## α-ThSi2-type lanthanum disilicide
r²SCAN results
volume: 22 Å3/atom

## C20H12F2N4O4 (space group Cc)
SevenNet-l3i5+D3(BJ) (machine-learned potential) results
B_0: 13 GPa

## C16H4Cl4N4 (space group P-1), -0.5% biaxial strain in the (001) plane
r²SCAN+rVV10 results
remark: doubtful
directionally averaged hole effective mass (harmonic mean): 1.107 m0

## Pd2AgCu2In (space group P-6m2), at 8 GPa
r²SCAN results
DOS near E_F (about ±0.2 eV): 0.334 states/eV per atom

## HfPdAgAl (space group F4̄3m, cubic)
r²SCAN results
density ρ: 10.31 g/cm³
average nearest-neighbor distance ⟨d_NN⟩: 2.800 Å
a-axis lattice constant: 6.466 Å
average nearest-neighbor distance at the 8-coordinate Ag site: 2.800 Å

## Hf₂Pt₃ (space group Cmcm, orthorhombic)
GGA-PBEsol results
theoretical band gap: 0.0 eV

## HgAsSb (space group P3m1, trigonal), ε_biax = -1% in the (0001) plane
DFT-LDA results
remark: doubtful: it relaxed to a cell whose proportions differ from the given one's by over 8%
energy difference ΔE with respect to the unstrained lattice: 1.297 meV per atom
avg. in-plane stress (+ = tension): -0.516 GPa

## HfTiNbSn (space group P4mm, tetragonal), ε_biax = -0.8% in the (001) plane
HISS results
volume: 19 Å3/atom